Simulation summary

Within r2SCAN+rVV10 with HSE06 band edges, the LuMg(100) [Pm-3m]/Ga$_{2}$O$_{3}$(01-12) [R-3c] interface (remark: this method failed a lab check: a barrier's change between two metals on one substrate) is found to have an n-type Schottky barrier height of 0.100 eV and a p-type Schottky barrier height of 4.53 eV. Within r2SCAN+rVV10, SnSe$_{2}$(0001) [P-3m1] grown on TlInSe$_{2}$(110) [I4/mcm] is found to have a work of separation W$_{sep}$ of 0.251 J/m2, a minimum distance across the interface d$_{min}$ of 3.52 angstrom and an interface dipole barrier of 0.815 eV. Within r2SCAN+rVV10, CdS(110) [F-43m] grown on TiNiSn(110) [F-43m] is found to have a work of separation W$_{sep}$ of 2.12 J/m2, a minimum distance across the interface d$_{min}$ of 2.23 angstrom and an interface dipole barrier of 0.309 eV. Within r2SCAN+rVV10 with HSE06 band edges, Ag$_{2}$GeO$_{3}$(010) [P2$_{1}$2$_{1}$2$_{1}$]/Cs$_{2}$P$_{3}$(001) [Fmmm] is found to have a ΔE$_{v}$ (film relative to the substrate) of -1.32 eV and a ΔE$_{c}$ (film relative to the substrate) of -1.47 eV. Within r2SCAN+rVV10 with HSE06 band edges, a ZrSeS/BiOI van der Waals heterostructure is found to have a ΔE$_{c}$ (top layer relative to the bottom layer) of -0.107 eV. the Ir(111)/Pb-terminated PbTiO$_{3}$(100) interface was studied in r2SCAN+rVV10 (remark: this method failed a lab check: a work of adhesion's change between two substrates), where its work of separation W$_{sep}$ equals 1.03 J/m2, its effective work of adhesion min(W$_{sep}$, 2γ_metal) equals 1.03 J/m2 and its θ$_{c}$ equals 130 degrees. Within r2SCAN+rVV10 with HSE06 band edges, NaBr(100) [Fm-3m]/MgF$_{2}$(100) [P4$_{2}$/mnm] is found to have a ΔE$_{v}$ (film relative to the substrate) of 4.54 eV and a ΔE$_{c}$ (film relative to the substrate) of 0.243 eV. Within r2SCAN+rVV10, PtS(100) [P4$_{2}$/mmc] grown on MgI$_{2}$(0001) [P-3m1] is found to have a work of separation W$_{sep}$ of 0.469 J/m2, a minimum distance across the interface d$_{min}$ of 2.74 angstrom and an interface dipole barrier of 1.35 eV. Within r2SCAN+rVV10 with HSE06 band edges, the TiAl(101)/CaO(001) interface is found to have an n-type Schottky barrier height of 1.46 eV. Ba$_{3}$La$_{4}$O$_{9}$ (R3) was studied in r²SCAN, where its D$_{calc}$ equals 5.83 g/cm3, its energy relative to competing phases equals 55 meV atom⁻¹ and its crystal binding energy relative to isolated atoms equals 6.26 eV atom⁻¹. ScNi$_{2}$(110) [Fd-3m] grown on Ru(10-11) [P6$_{3}$/mmc], coincidence cell 2 was studied in r2SCAN+rVV10, where its work of separation W$_{sep}$ equals 4.61 J/m2, its minimum distance across the interface d$_{min}$ equals 2.31 angstrom and its contact potential difference equals -0.763 eV. Within r2SCAN+rVV10, TaO$_{2}$(110) [P4$_{2}$/mnm] grown on PdSe(100) [P4$_{2}$/mbc] (remark: this method failed a lab check: work of separation) is found to have a work of separation W$_{sep}$ of 1.29 J/m2. a WSi$_{2}$N$_{4}$/Mo$_{0.5}$W$_{0.5}$Se$_{2}$ van der Waals heterostructure was studied in HSE06 with r2SCAN's spin-orbit shift, where its theoretical bandgap of the bottom layer equals 1.76 eV and its theoretical bandgap of the top layer equals 2.73 eV. Sb2Te3 on SnS was studied in r2SCAN+rVV10 with HSE06 band edges (remark: this method failed a lab check: barrier for holes), where its ΔE$_{v}$ (bottom layer relative to the top layer) equals -0.00408 eV. Within r2SCAN+rVV10 with HSE06 band edges, an YOI/MgPSe$_{3}$ van der Waals heterostructure is found to have a ΔE$_{c}$ (top layer relative to the bottom layer) of 1.15 eV. Within r2SCAN+rVV10 with HSE06 band edges, the Pd(100)–MoSe$_{2}$ monolayer interface (remark: this method failed a lab check: a barrier's change between two contacts, against spectra) is found to have an n-type Schottky barrier height of 1.00 eV and a p-type Schottky barrier height of 0.805 eV. BN(0001) [P6$_{3}$/mmc]/RbLuS$_{2}$(0001) [R-3m] was studied in r2SCAN+rVV10 with HSE06 band edges, where its ΔE$_{v}$ (film relative to the substrate) equals -5.02 eV and its ΔE$_{c}$ (film relative to the substrate) equals -2.74 eV. NbAu$_{2}$(10-10) [P6/mmm] grown on Sr$_{3}$SiO$_{5}$(101) [P4/ncc] was studied in r2SCAN+rVV10 (remark: this method failed a lab check: work of separation), where its work of separation W$_{sep}$ equals 2.16 J/m2. Within r2SCAN with hybrid band edges, a-Al$_{0.9}$Sn$_{0.1}$O$_{1.13}$N$_{0.28}$ in contact with GaN (remark: a learned potential made the glass) is found to have a valence band offset (hole barrier) of 0.535 eV. a-ErLaO$_{3}$ in contact with GaN was studied in dielectric-dependent PBE0 (remark: a learned potential made the glass; 4f levels left out), where its theoretical insulator band gap equals 5.27 eV. Within r2SCAN+rVV10, V$_{2}$MoO$_{8}$(010) [Cmm2] grown on MoS$_{2}$(0001) [P6$_{3}$/mmc] is found to have a work of separation W$_{sep}$ of 0.273 J/m2, a minimum distance across the interface d$_{min}$ of 2.94 angstrom and an interface dipole barrier of 1.15 eV. Within r2SCAN+rVV10 with HSE06 band edges, the Au(110) [Fm-3m]/CdS(110) [F-43m] interface (remark: this method failed a lab check: a barrier's change between two metals on one substrate) is found to have an n-type Schottky barrier height of 0.628 eV and a p-type Schottky barrier height of 1.48 eV. Measurements on Au on CdS find a Schottky barrier for electrons of 0.78 eV (thick Au film on UHV-cleaved (10-10) surface). Within dielectric-dependent PBE0, a-AlO$_{1.29}$N$_{0.14}$ in contact with GaN (remark: a learned potential made the glass) is found to have a theoretical insulator band gap of 6.48 eV. Within r2SCAN+rVV10, Ni(111) [Fm-3m] grown on CdZnTe$_{2}$(100) [P-4m2] [zincblende (110)] (remark: this method failed a lab check: work of separation) is found to have a work of separation W$_{sep}$ of 1.49 J/m2. the NbN(100) [Fm-3m]/AlO$_{2}$H(100) [Pnma] interface was studied in r2SCAN+rVV10 with HSE06 band edges (remark: this method failed a lab check: a barrier's change between two metals on one substrate), where its n-type Schottky barrier height equals 2.84 eV and its p-type Schottky barrier height equals 5.01 eV. Within r2SCAN+rVV10, Fm-3m TaN(100) on Pnnm CrB4(100) is found to have a work of separation W$_{sep}$ of 4.72 J/m2, a minimum distance across the interface d$_{min}$ of 2.23 angstrom and a contact potential difference of -1.46 eV. Within r²SCAN, BaMg3Ge2 (C2/m) is found to have an atomic volume of 24.6 Å³ per atom. Within dielectric-dependent PBE0, a-Si$_{0.6}$Zn$_{0.4}$O$_{1.6}$ in contact with 4H-SiC (remark: a learned potential made the glass) is found to have a theoretical insulator band gap of 7.02 eV. P6/mmm SrPd5(10-10) on I-42m Cu2ZnSiTe4(001) was studied in r2SCAN+rVV10, where its minimum distance across the interface d$_{min}$ equals 2.34 angstrom and its interface dipole barrier equals 0.846 eV. Au(110) [Fm-3m] grown on SiO$_{2}$(01-11) [P3$_{2}$21] was studied in r2SCAN+rVV10, where its minimum distance across the interface d$_{min}$ equals 2.12 angstrom. F-43m AlP(111)A on P63/mmc BaAgP(0001) was studied in r2SCAN+rVV10, where its work of separation W$_{sep}$ equals 0.554 J/m2, its minimum distance across the interface d$_{min}$ equals 3.17 angstrom and its interface dipole barrier equals 1.82 eV. Within HSE, CaCrO4 (I41/amd) is found to have a theoretical min. direct gap of 3.68 eV.